Calculated properties

[ωB97X-D3(BJ)] gas-phase oxidative addition Rh(MeCp) + NH3 → RhH(MeCp)(NH2): Hirshfeld charge on Rh in the product = 0.29 e
[ωB97X-D3(BJ)] oxidative addition reaction RhCl3 + NH3 → RhH(NH2)Cl3 in the gas phase (remark: a species has a lower, rearranged form): Hirshfeld charge on Rh in the product = 0.48 e
[ωB97X-D3(BJ)] gas-phase oxidative addition Rh(C2H4)Cp + CH4 → RhH(C2H4)(CH3)Cp: Hirshfeld charge on Rh in the product = 0.37 e
[ωB97X-D3(BJ)] oxidative addition reaction Rh(CH2CHCH2)(CO) + H2O → RhH(CH2CHCH2)(OH)(CO) in the gas phase: Hirshfeld charge on Rh in the product = 0.39 e
[ωB97X-D3(BJ)] gas-phase addition of SiH4 to rhodium mono(acetylacetonate) producing RhH(SiH3)(acac), acac: acetylacetonate (remark: the bond is only partly broken in the product): Hirshfeld charge on Rh in the product = 0.16 e
[ωB97X-D3(BJ)] the gas-phase oxidative addition RhCl(CO) + SiH2Cl2 → Rh(SiH2Cl)Cl2(CO): Hirshfeld charge on Rh in the product = 0.35 e
[ωB97X-D3(BJ)] the gas-phase oxidative addition RhCl(PF3) + H2O → RhH(OH)Cl(PF3) (remark: a species has a lower, rearranged form): Hirshfeld charge on Rh in the product = 0.39 e
[ωB97X-D3(BJ)] oxidative addition reaction RhCl(PF3) + SiH4 → RhH(SiH3)Cl(PF3) in the gas phase: Hirshfeld charge on Rh in the product = 0.21 e
[ωB97X-D3(BJ)] oxidative addition reaction RhCl(PF3) + CH4 → RhH(CH3)Cl(PF3) in the gas phase: Hirshfeld charge on Rh in the product = 0.30 e
[ωB97X-D3(BJ)] oxidative addition reaction RhCl(CO) + CH3CH2I → Rh(C2H5)ClI(CO) in the gas phase: Hirshfeld charge on Rh in the product = 0.36 e
[ωB97X-D3(BJ)] the gas-phase oxidative addition Rh(acac)(CO) + CH4 → RhH(acac)(CH3)(CO), acac: acetylacetonate (remark: a species has a lower, rearranged form): Hirshfeld charge on Rh in the product = 0.42 e
[ωB97X-D3(BJ)] oxidative addition reaction RhH(CO)3 + H2O → RhH2(OH)(CO)3 in the gas phase (remark: a species has a lower, rearranged form): Hirshfeld charge on Rh in the product = 0.29 e
[ωB97X-D3(BJ)] oxidative addition reaction Rh(CH2CHCH2)(CO) + HI → RhH(CH2CHCH2)I(CO) in the gas phase: Hirshfeld charge on Rh in the product = 0.30 e
[ωB97X-D3(BJ)] gas-phase oxidative addition Rh(C2H4)Cp + CH3OH → RhH(C2H4)(CH3O)Cp: Hirshfeld charge on Rh in the product = 0.42 e
[ωB97X-D3(BJ)] the gas-phase oxidative addition Rh(hfac)(CO)2 + H2 → RhH2(hfac)(CO)2, hfac: hexafluoroacetylacetonate: Hirshfeld charge on Rh in the product = 0.33 e
[ωB97X-D3(BJ)] the gas-phase oxidative addition RhCl(PF3)2 + HCl → RhHCl2(PF3)2: Hirshfeld charge on Rh in the product = 0.24 e
[ωB97X-D3(BJ)] gas-phase oxidative addition Rh(EtCp) + SiH4 → RhH(EtCp)(SiH3): Hirshfeld charge on Rh in the product = 0.15 e
[ωB97X-D3(BJ)] gas-phase oxidative addition RhCp + SiH2Cl2 → Rh(SiH2Cl)CpCl: Hirshfeld charge on Rh in the product = 0.29 e
[ωB97X-D3(BJ)] gas-phase oxidative addition RhCp + SiH2Cl2 → RhH(SiHCl2)Cp: Hirshfeld charge on Rh in the product = 0.18 e
[ωB97X-D3(BJ)] vapor-phase conversion of Rh(acac)(CO) into RhH(SiH3)(acac)(CO) by oxidative addition of SiH4, acac: acetylacetonate (remark: the bond is only partly broken in the product): Hirshfeld charge on Rh in the product = 0.27 e